Calculated properties

hexagonal TaMn2(21-30) [#194] by r²SCAN → electron work function 4.1 eV
olivine-type NaHoGeO4 by r2SCAN (on a learned potential's structures, which DFT didn't relax again where its forces were small, with any size correction from that potential's own relaxations) → hydrogen interstitial migration energy along the most favorable pathway 0.376 eV
trigonal Mo7Sb8Se14 [#143] by r²SCAN → volumetric mass density 5.53 g/cm³, decomposition energy ΔEd (compound minus competing phases) 38 meV atom⁻¹, cohesive energy 3.79 eV/atom
CuAu-type copper indium selenide by r²SCAN → volumetric mass density 5.69 g/cm³, decomposition energy ΔEd (compound minus competing phases) -34 meV atom⁻¹, cohesive energy 3.40 eV/atom [measured: CuInSe2 (I-42d): density = 5.75 g/cm³, cohesive energy = 3.239 eV per atom (mass spectrometry)]